Simulation summary

DFT-PBE gives ordered Hf₀.₅Ti₀.₅Se₂ (P2₁/m) (P21/m atomic arrangement with 50% mixed pairs) a formation energy of -1.09 eV/atom.
DFT-PBEsol predicts that Sr2CaGa3Si3H3 (R3) (remark: doubtful: the gap is so narrow that the bands may be inverted) has a mean electron effective mass of 0.28 m_e.